Simulation summary

Within DFT (PBE), In<sub>3</sub>AsSbP (Cmc2<sub>1</sub>) (remark: doubtful: the cell and its end members may not have kept one structure) is found to have a mixing enthalpy with respect to Cmc21 In<sub>3</sub>AsSb<sub>2</sub> and Cmc21 In<sub>3</sub>AsP<sub>2</sub> of 16.71 meV/atom. In6As2Sb3P (Cm) was studied in PET-OMat-S (machine-learned potential) (remark: doubtful: the cell and its end members may not have kept one structure), where its mixing enthalpy with respect to Cmc21 In<sub>3</sub>AsSb<sub>2</sub> and Cmc21 In<sub>3</sub>AsP<sub>2</sub> equals 14.41 meV/atom.